Computed values

| Compound | Symmetry | Case | Method | Result |
|---|---|---|---|---|
| Ba2Mg2SeS3 | Pmm2 | - | PET-OMat-S (machine-learned potential) | cell volume per atom 27 Å³ per atom |
| tetragonal Li2RaGeSe4 | I-42m | under biaxial strain of +1.6% in the (001) plane, other dimensions fixed | GGA-PBEsol | wavenumber of the lowest-lying optical phonon at the Brillouin zone centre (negative if imaginary) 53.37 cm⁻¹ |
| monoclinic K2WO2F4 | C2/m | - | HSE | calculated electronic band gap 4.2 eV |
| tetragonal AgAlSnS4 | I-4 | - | r²SCAN | cell volume per atom 24 Å³ per atom |